Calculated properties

HSE06 ΔSCF on r2SCAN+rVV10 geometries run on hydroxylated (-111) surface of monoclinic HfO2 (2.3 terminal OH/nm², 2.3 bridging OH/nm², 2.3 H2O/nm²), surface Hf atom (bonded to 6 O, and to O of the adsorbate; 1.9 Å below the adsorbate-free surface's top heavy atom) beside reacted hexafluoroacetylacetone (enol) (split into C5HF6O2 (on Hf) and H (on O)), 0.76 nm⁻² coverage (remark: its lab check passed, but had no case like this; its calibration, in a metal, may not carry over; other products may be lower; less sure for a transition metal in a compound) finished: Hf 4f7/2 binding energy (referenced to the vacuum level of the adsorbate-free surface, calibrated to one measured line) = 21.36 eV